* elementary step Al(CH<sub>2</sub>CHCH<sub>2</sub>)(C<sub>2</sub>H<sub>5</sub>)* → Al(CH<sub>2</sub>CHCH<sub>2</sub>)* + C<sub>2</sub>H<sub>5</sub>* on the (100) surface of NiAl: non-spin-polarized r2SCAN+rVV10//rev-vdW-DF2 (remark: the same calculation in rev-vdW-DF2 missed its lab check; these minima needn't be the lowest) forward barrier from the local minimum just before the transition state 0.130 eV, reverse barrier from the local minimum just after the transition state 0.918 eV
* the reaction Al(CH3CH(CH2)CH3)F2* → AlF2* + CH3CH(CH2)CH3* on D023-ZrAl3(110): non-spin-polarized r2SCAN+rVV10//rev-vdW-DF2 (remark: the same calculation in rev-vdW-DF2 missed its lab check; these minima needn't be the lowest) forward barrier from the local minimum just before the transition state 0.054 eV, reverse barrier from the local minimum just after the transition state 0.040 eV
* SiF<sub>3</sub>N(CH<sub>3</sub>)<sub>2</sub>* → SiF<sub>2</sub>N(CH<sub>3</sub>)<sub>2</sub>* + F* on the (021) surface of ZrSi<sub>2</sub>: non-spin-polarized r2SCAN+rVV10//rev-vdW-DF2 (remark: the same calculation in rev-vdW-DF2 missed its lab check; these minima needn't be the lowest) forward barrier from the local minimum just before the transition state 0.399 eV, reverse barrier from the local minimum just after the transition state 0.272 eV
* reaction HF* → F* + H* on RuAl(110): non-spin-polarized r2SCAN+rVV10//rev-vdW-DF2 (remark: the same calculation in rev-vdW-DF2 missed its lab check; these minima needn't be the lowest) forward barrier from the local minimum just before the transition state 0.181 eV, reverse barrier from the local minimum just after the transition state 1.724 eV
* *NHN → *NH + *N over Ir(100): non-spin-polarized r2SCAN+rVV10//rev-vdW-DF2 (remark: the same calculation in rev-vdW-DF2 missed its lab check; these minima needn't be the lowest) forward barrier from the local minimum just before the transition state 0.560 eV, reverse barrier from the local minimum just after the transition state 0.774 eV